compound  case  method  remark  result
amorphous InGaZnO4  hydroxyl's O at interstitial H (charge +1)  r2SCAN with half a core hole  such values missed their lab check; a learned potential made the glass; some sites aren't minima in HSE06; some sites include a lasting rearrangement of the glass  centroid of the O K-edge absorption (over 528 to 548 eV, with 1 eV broadening, calibrated to ZnO's measured peak, mean over the 4 sites where it's bonded to 1 In and 1 Zn) 539.93 eV; centroid of the O K-edge absorption (over 528 to 548 eV, with 1 eV broadening, calibrated to ZnO's measured peak, mean over the 11 sites where it's bonded to 1 In and 2 Zn) 540.19 eV; shift of the onset of the O K-edge absorption (relative to the same atom without the defect, mean over 61 sites) 2.03 eV; shift of the onset of the O K-edge absorption (relative to the same atom without the defect, lowest of 61 sites) 0.95 eV; shift of the onset of the O K-edge absorption (relative to the same atom without the defect, highest of 61 sites) 2.96 eV; scatter (1σ) of the shift of the onset of the O K-edge absorption (over 61 sites) 0.38 eV
amorphous In-Ga oxide (In:Ga = 1:1)  hydroxyl's O at interstitial H (charge +1)  r2SCAN with half a core hole  such values missed their lab check; a learned potential made the glass; some sites include a lasting rearrangement of the glass  centroid of the O K-edge absorption (over 528 to 548 eV, with 1 eV broadening, calibrated to ZnO's measured peak, mean over the 3 sites where it's bonded to 2 In) 540.00 eV; centroid of the O K-edge absorption (over 528 to 548 eV, with 1 eV broadening, calibrated to ZnO's measured peak, mean over the 5 sites where it's bonded to 2 In and 1 Ga) 540.35 eV; centroid of the O K-edge absorption (over 528 to 548 eV, with 1 eV broadening, calibrated to ZnO's measured peak, mean over the 3 sites where it's bonded to 3 In) 539.67 eV; centroid of the O K-edge absorption (over 528 to 548 eV, with 1 eV broadening, calibrated to ZnO's measured peak, mean over the 4 sites where it's bonded to 1 In and 1 Ga) 540.35 eV; shift of the onset of the O K-edge absorption (relative to the same atom without the defect, mean over 16 sites) 1.98 eV; shift of the onset of the O K-edge absorption (relative to the same atom without the defect, lowest of 16 sites) 1.06 eV
non-crystalline In–Ga–Zn oxide with [In]:[Ga]:[Zn] = 10:1:1  O atom (of those within 4 Å) whose 1s level changes most at an O vacancy (charge +2)  r2SCAN with half a core hole  such values missed their lab check; a learned potential made the glass; some sites aren't minima in HSE06; some sites include a lasting rearrangement of the glass  centroid of the O K-edge absorption (over 528 to 548 eV, with 1 eV broadening, calibrated to ZnO's measured peak, mean over 16 sites) 538.26 eV; centroid of the O K-edge absorption (over 528 to 548 eV, with 1 eV broadening, calibrated to ZnO's measured peak, lowest of 16 sites) 537.77 eV; centroid of the O K-edge absorption (over 528 to 548 eV, with 1 eV broadening, calibrated to ZnO's measured peak, highest of 16 sites) 538.69 eV; scatter (1σ) of the centroid of the O K-edge absorption (over 16 sites) 0.31 eV; centroid of the O K-edge absorption (over 528 to 548 eV, with 1 eV broadening, calibrated to ZnO's measured peak, mean over the 3 sites where it's bonded to 3 In and 1 Zn) 537.93 eV; centroid of the O K-edge absorption (over 528 to 548 eV, with 1 eV broadening, calibrated to ZnO's measured peak, mean over the 6 sites where it's bonded to 4 In) 538.17 eV
amorphous In-Zn-O with In:Zn = 1:1  O atom (of those within 4 Å) whose 1s level changes most at an O vacancy (charge +2)  LAK with a full core hole on r2SCAN geometries  such values missed their lab check; a learned potential made the glass; some sites aren't minima in HSE06; some sites include a lasting rearrangement of the glass  centroid of the O K-edge absorption (over 528 to 548 eV, with 1 eV broadening, calibrated to ZnO's measured peak, mean over 16 sites) 538.26 eV; centroid of the O K-edge absorption (over 528 to 548 eV, with 1 eV broadening, calibrated to ZnO's measured peak, lowest of 16 sites) 537.83 eV; centroid of the O K-edge absorption (over 528 to 548 eV, with 1 eV broadening, calibrated to ZnO's measured peak, highest of 16 sites) 538.56 eV; scatter (1σ) of the centroid of the O K-edge absorption (over 16 sites) 0.20 eV; centroid of the O K-edge absorption (over 528 to 548 eV, with 1 eV broadening, calibrated to ZnO's measured peak, mean over the 6 sites where it's bonded to 2 In and 2 Zn) 538.30 eV; centroid of the O K-edge absorption (over 528 to 548 eV, with 1 eV broadening, calibrated to ZnO's measured peak, mean over the 4 sites where it's bonded to 3 In and 1 Zn) 538.20 eV
amorphous In-Zn oxide (In:Zn = 1:3)  O atom (of those within 4 Å) whose 1s level changes most at an O vacancy (charge 0)  r2SCAN with a full core hole  such values missed their lab check; a learned potential made the glass; most sites may ionize in a larger cell; some sites aren't minima in HSE06; some sites include a lasting rearrangement of the glass  centroid of the O K-edge absorption (over 528 to 548 eV, with 1 eV broadening, calibrated to ZnO's measured peak, mean over the 8 sites where it's bonded to 1 In and 3 Zn) 538.43 eV; centroid of the O K-edge absorption (over 528 to 548 eV, with 1 eV broadening, calibrated to ZnO's measured peak, mean over the 3 sites where it's bonded to 4 Zn) 538.47 eV; shift of the onset of the O K-edge absorption (relative to the same atom without the defect, mean over 16 sites) -0.30 eV; shift of the onset of the O K-edge absorption (relative to the same atom without the defect, lowest of 16 sites) -0.87 eV; shift of the onset of the O K-edge absorption (relative to the same atom without the defect, highest of 16 sites) 0.01 eV; scatter (1σ) of the shift of the onset of the O K-edge absorption (over 16 sites) 0.23 eV
non-crystalline In–Ga–Zn oxide with [In]:[Ga]:[Zn] = 1:2:1  random O atom, no defects  r2SCAN with a full core hole  such values missed their lab check; a learned potential made the glass  centroid of the O K-edge absorption (over 528 to 548 eV, with 1 eV broadening, calibrated to ZnO's measured peak, mean over the 3 sites where it's bonded to 1 In, 2 Ga and 1 Zn) 538.84 eV; centroid of the O K-edge absorption (over 528 to 548 eV, with 1 eV broadening, calibrated to ZnO's measured peak, mean over the 3 sites where it's bonded to 1 In, 1 Ga and 1 Zn) 538.67 eV
amorphous In-Ga-Zn oxide (In:Ga:Zn = 5:1:3)  O atom (of those within 4 Å) whose 1s level changes most at an O vacancy (charge +2)  LAK with a full core hole on r2SCAN geometries  such values missed their lab check; a learned potential made the glass; some sites aren't minima in HSE06; some sites include a lasting rearrangement of the glass  centroid of the O K-edge absorption (over 528 to 548 eV, with 1 eV broadening, calibrated to ZnO's measured peak, mean over 16 sites) 538.32 eV; centroid of the O K-edge absorption (over 528 to 548 eV, with 1 eV broadening, calibrated to ZnO's measured peak, lowest of 16 sites) 537.86 eV; centroid of the O K-edge absorption (over 528 to 548 eV, with 1 eV broadening, calibrated to ZnO's measured peak, highest of 16 sites) 538.72 eV; scatter (1σ) of the centroid of the O K-edge absorption (over 16 sites) 0.27 eV; centroid of the O K-edge absorption (over 528 to 548 eV, with 1 eV broadening, calibrated to ZnO's measured peak, mean over the 3 sites where it's bonded to 2 In and 2 Zn) 538.40 eV; centroid of the O K-edge absorption (over 528 to 548 eV, with 1 eV broadening, calibrated to ZnO's measured peak, mean over the 4 sites where it's bonded to 3 In and 1 Zn) 538.13 eV
amorphous In-Ga-Zn oxide (In:Ga:Zn = 3:1:1)  O atom (of those within 4 Å) whose 1s level changes most at an O vacancy (charge 0)  LAK with a full core hole on r2SCAN geometries  such values missed their lab check; a learned potential made the glass; some sites may ionize in a larger cell; some sites include a lasting rearrangement of the glass  centroid of the O K-edge absorption (over 528 to 548 eV, with 1 eV broadening, calibrated to ZnO's measured peak, mean over 16 sites) 538.40 eV; centroid of the O K-edge absorption (over 528 to 548 eV, with 1 eV broadening, calibrated to ZnO's measured peak, lowest of 16 sites) 537.97 eV; centroid of the O K-edge absorption (over 528 to 548 eV, with 1 eV broadening, calibrated to ZnO's measured peak, highest of 16 sites) 538.67 eV; scatter (1σ) of the centroid of the O K-edge absorption (over 16 sites) 0.22 eV; centroid of the O K-edge absorption (over 528 to 548 eV, with 1 eV broadening, calibrated to ZnO's measured peak, mean over the 3 sites where it's bonded to 3 In) 538.43 eV; centroid of the O K-edge absorption (over 528 to 548 eV, with 1 eV broadening, calibrated to ZnO's measured peak, mean over the 3 sites where it's bonded to 3 In and 1 Ga) 538.15 eV
non-crystalline In–Ga–Zn oxide with [In]:[Ga]:[Zn] = 5:1:6  O atom (of those within 4 Å) whose 1s level changes most at an O vacancy (charge 0)  LAK with a full core hole on r2SCAN geometries  such values missed their lab check; a learned potential made the glass; some sites may ionize in a larger cell; some sites include a lasting rearrangement of the glass  centroid of the O K-edge absorption (over 528 to 548 eV, with 1 eV broadening, calibrated to ZnO's measured peak, highest of 15 sites) 538.76 eV; scatter (1σ) of the centroid of the O K-edge absorption (over 15 sites) 0.22 eV; shift of the onset of the O K-edge absorption (relative to the same atom without the defect, mean over 15 sites) -0.15 eV; shift of the onset of the O K-edge absorption (relative to the same atom without the defect, lowest of 15 sites) -0.50 eV; shift of the onset of the O K-edge absorption (relative to the same atom without the defect, highest of 15 sites) 0.59 eV; scatter (1σ) of the shift of the onset of the O K-edge absorption (over 15 sites) 0.34 eV
amorphous In-Ga-Zn oxide (In:Ga:Zn = 2:1:1)  O atom (of those within 4 Å) whose 1s level changes most at an O vacancy (charge 0)  r2SCAN with half a core hole  such values missed their lab check; a learned potential made the glass; some sites may ionize in a larger cell; some sites include a lasting rearrangement of the glass  centroid of the O K-edge absorption (over 528 to 548 eV, with 1 eV broadening, calibrated to ZnO's measured peak, mean over 16 sites) 538.60 eV; centroid of the O K-edge absorption (over 528 to 548 eV, with 1 eV broadening, calibrated to ZnO's measured peak, lowest of 16 sites) 537.92 eV; centroid of the O K-edge absorption (over 528 to 548 eV, with 1 eV broadening, calibrated to ZnO's measured peak, highest of 16 sites) 539.29 eV; scatter (1σ) of the centroid of the O K-edge absorption (over 16 sites) 0.35 eV; centroid of the O K-edge absorption (over 528 to 548 eV, with 1 eV broadening, calibrated to ZnO's measured peak, mean over the 3 sites where it's bonded to 2 In and 1 Ga) 538.91 eV; centroid of the O K-edge absorption (over 528 to 548 eV, with 1 eV broadening, calibrated to ZnO's measured peak, mean over the 4 sites where it's bonded to 2 In and 1 Zn) 538.46 eV
amorphous Ga2O3  random O atom, defect-free  r2SCAN with a full core hole  such values missed their lab check; a learned potential made the glass  centroid of the O K-edge absorption (over 528 to 548 eV, with 1 eV broadening, calibrated to ZnO's measured peak, mean over 32 sites) 538.95 eV; centroid of the O K-edge absorption (over 528 to 548 eV, with 1 eV broadening, calibrated to ZnO's measured peak, lowest of 32 sites) 538.45 eV; centroid of the O K-edge absorption (over 528 to 548 eV, with 1 eV broadening, calibrated to ZnO's measured peak, highest of 32 sites) 539.24 eV; scatter (1σ) of the centroid of the O K-edge absorption (over 32 sites) 0.19 eV; centroid of the O K-edge absorption (over 528 to 548 eV, with 1 eV broadening, calibrated to ZnO's measured peak, mean over the 28 sites where it's bonded to 3 Ga) 538.95 eV; centroid of the O K-edge absorption (over 528 to 548 eV, with 1 eV broadening, calibrated to ZnO's measured peak, mean over the 4 sites where it's bonded to 4 Ga) 538.90 eV
non-crystalline In–Ga–Zn oxide with [In]:[Ga]:[Zn] = 1:1:2  O atom (of those within 4 Å) whose 1s level changes most at an O vacancy (charge 0)  LAK with a full core hole on r2SCAN geometries  such values missed their lab check; a learned potential made the glass; some sites may ionize in a larger cell; some sites aren't minima in HSE06; some sites include a lasting rearrangement of the glass  centroid of the O K-edge absorption (over 528 to 548 eV, with 1 eV broadening, calibrated to ZnO's measured peak, highest of 16 sites) 538.80 eV; scatter (1σ) of the centroid of the O K-edge absorption (over 16 sites) 0.21 eV; shift of the onset of the O K-edge absorption (relative to the same atom without the defect, mean over 16 sites) -0.13 eV; shift of the onset of the O K-edge absorption (relative to the same atom without the defect, lowest of 16 sites) -0.78 eV; shift of the onset of the O K-edge absorption (relative to the same atom without the defect, highest of 16 sites) 0.71 eV; scatter (1σ) of the shift of the onset of the O K-edge absorption (over 16 sites) 0.44 eV
amorphous In-Ga-Zn oxide (In:Ga:Zn = 4:1:1)  O atom (of those within 4 Å) whose 1s level changes most at an O vacancy (charge 0)  LAK with a full core hole on r2SCAN geometries  such values missed their lab check; a learned potential made the glass; some sites may ionize in a larger cell; some sites aren't minima in HSE06; some sites include a lasting rearrangement of the glass  centroid of the O K-edge absorption (over 528 to 548 eV, with 1 eV broadening, calibrated to ZnO's measured peak, highest of 12 sites) 538.78 eV; scatter (1σ) of the centroid of the O K-edge absorption (over 12 sites) 0.23 eV; shift of the onset of the O K-edge absorption (relative to the same atom without the defect, mean over 12 sites) -0.26 eV; shift of the onset of the O K-edge absorption (relative to the same atom without the defect, lowest of 12 sites) -0.78 eV; shift of the onset of the O K-edge absorption (relative to the same atom without the defect, highest of 12 sites) 0.17 eV; scatter (1σ) of the shift of the onset of the O K-edge absorption (over 12 sites) 0.26 eV
non-crystalline In–Ga–Zn oxide with [In]:[Ga]:[Zn] = 2:1:2  O atom (of those within 4 Å) whose 1s level changes most at an O vacancy (charge 0)  r2SCAN with a full core hole  such values missed their lab check; a learned potential made the glass; some sites may ionize in a larger cell  centroid of the O K-edge absorption (over 528 to 548 eV, with 1 eV broadening, calibrated to ZnO's measured peak, mean over 16 sites) 538.57 eV; centroid of the O K-edge absorption (over 528 to 548 eV, with 1 eV broadening, calibrated to ZnO's measured peak, lowest of 16 sites) 538.13 eV; centroid of the O K-edge absorption (over 528 to 548 eV, with 1 eV broadening, calibrated to ZnO's measured peak, highest of 16 sites) 539.17 eV; scatter (1σ) of the centroid of the O K-edge absorption (over 16 sites) 0.29 eV; centroid of the O K-edge absorption (over 528 to 548 eV, with 1 eV broadening, calibrated to ZnO's measured peak, mean over the 4 sites where it's bonded to 2 Ga and 1 Zn) 538.71 eV; centroid of the O K-edge absorption (over 528 to 548 eV, with 1 eV broadening, calibrated to ZnO's measured peak, mean over the 4 sites where it's bonded to 2 In and 2 Zn) 538.49 eV
non-crystalline In–Ga–Zn oxide with [In]:[Ga]:[Zn] = 1:3:2  random O atom, no defects  LAK with a full core hole on r2SCAN geometries  such values missed their lab check; a learned potential made the glass  centroid of the O K-edge absorption (over 528 to 548 eV, with 1 eV broadening, calibrated to ZnO's measured peak, mean over the 8 sites where it's bonded to 2 Ga and 1 Zn) 538.67 eV; centroid of the O K-edge absorption (over 528 to 548 eV, with 1 eV broadening, calibrated to ZnO's measured peak, mean over the 6 sites where it's bonded to 3 Ga) 538.75 eV; centroid of the O K-edge absorption (over 528 to 548 eV, with 1 eV broadening, calibrated to ZnO's measured peak, mean over the 3 sites where it's bonded to 2 In and 1 Ga) 538.26 eV; centroid of the O K-edge absorption (over 528 to 548 eV, with 1 eV broadening, calibrated to ZnO's measured peak, mean over the 3 sites where it's bonded to 1 In, 1 Ga and 1 Zn) 538.75 eV